DFT results

a bilayer of SnSSe (Se-Sn-S from the bottom) on HfSe2 in AbC AcB stacking, sites lettered from the bottom, anions in capitals, strained to a common lattice by rev-vdW-DF2 with spin-orbit coupling (remark: not checked against measurements) => energy of the valence band top at the Gamma point measured from the vacuum level above -5.822 eV, layer-resolved VBM weight (layer 1, numbered bottom to top) 98 %, layer-resolved VBM weight (layer 2, numbered bottom to top) 2 %, conduction band minimum at M relative to the top vacuum level -5.641 eV, share of the CBM partial charge density in layer 1 from the bottom 4 %, share of the CBM partial charge density in layer 2 from the bottom 96 %
3-layer stack of α-In2Se3-type Ga2Se3 (fourfold side down) in AbBcA BaAcB AbBcA stacking, sites lettered from the bottom, anions in capitals by optB86b-vdW (remark: not checked against measurements; rough, as the gap is nearly or fully closed) => VBM relative to the vacuum level above -6.146 eV, EC − E_vac,top -6.266 eV
a bilayer of α-In2Se3-type In2S3 (fourfold side down) on α-In2Se3-type In2S3 (fourfold side up) in AcBbA BcCaB stacking, under a vertical pressure of 8 GPa, sites lettered from the bottom, anions in capitals by r2SCAN+rVV10 (remark: not checked against measurements; a layer's own planes slip at some shifts, so it may keep its form only by symmetry) => VBM with respect to the top-side vacuum level (at 0.33 of the way from Γ to M) -7.445 eV, layer-resolved VBM weight (layer 1, numbered bottom to top) 100 %, layer-resolved VBM weight (layer 2, numbered bottom to top) 0.00 %, E_CBM(Γ) − E_vac (top side) -6.006 eV, share of the CBM partial charge density in layer 1 from the bottom 41 %, share of the CBM partial charge density in layer 2 from the bottom 59 %
Janus WSSe homobilayer with atomic sequence S-W-Se-Se-W-S and stacking sequence AbA BcB from bottom to top, under a vertical pressure of 1 GPa, sites lettered from the bottom, anions in capitals by DFT-LDA (remark: not checked against measurements) => VBM relative to the vacuum level above -5.860 eV, EC − E_vac,top -4.503 eV
a bilayer of GaSe-type GaInSe2 (Se-Ga-In-Se from the bottom) on GaSe-type GaInSe2 (Se-In-Ga-Se from the bottom) in AbbA CbbC stacking, sites lettered from the bottom, anions in capitals by r2SCAN+rVV10 (remark: not checked against measurements) => valence band edge vs. the vacuum level above the top surface (at 0.14 of the way along Γ→K) -5.962 eV, layer-resolved VBM weight (layer 1, numbered bottom to top) 50 %, layer-resolved VBM weight (layer 2, numbered bottom to top) 50 %, E_CBM(Γ) − E_vac (top side) -4.489 eV, share of the CBM partial charge density in layer 1 from the bottom 50 %, share of the CBM partial charge density in layer 2 from the bottom 50 %
parallel CdI2-type ZnBr2-on-PtSe2 bilayer, AbC AbC stacked, sites lettered from the bottom, anions in capitals, strained to a common lattice by rev-vdW-DF2 with spin-orbit coupling (remark: not checked against measurements) => energy of the valence band top at the Gamma point measured from the vacuum level above -5.476 eV, layer-resolved VBM weight (layer 1, numbered bottom to top) 100 %, layer-resolved VBM weight (layer 2, numbered bottom to top) 0.00 %, E_CBM − E_vac(top) at 0.44 of the way from Γ to M -4.321 eV, share of the CBM partial charge density in layer 1 from the bottom 97 %, share of the CBM partial charge density in layer 2 from the bottom 3 %
1L In2Se2Te (α-In2Se3 prototype, bottom→top Se-In-Te-In-Se), relaxed from a polar start, fourfold metal below and sixfold above by DFT (PBEsol) (remark: not checked against measurements; rough, as the gap is nearly or fully closed; another form is lower than the polar one) => VBM relative to the vacuum level above -5.569 eV, EC − E_vac,top -5.569 eV
GaSe-supported ZrSSe layer (Se-Zr-S bottom to top) in AbbA CaB registry, sites lettered from the bottom, anions in capitals, strained to a common lattice by rev-vdW-DF2 with spin-orbit coupling (remark: not checked against measurements) => valence band edge vs. the vacuum level above the top surface (at 0.14 of the way along Γ→K) -5.800 eV, layer-resolved VBM weight (layer 1, numbered bottom to top) 83 %, layer-resolved VBM weight (layer 2, numbered bottom to top) 17 %, conduction band minimum at M relative to the top vacuum level -5.297 eV, share of the CBM partial charge density in layer 1 from the bottom 1 %, share of the CBM partial charge density in layer 2 from the bottom 99 %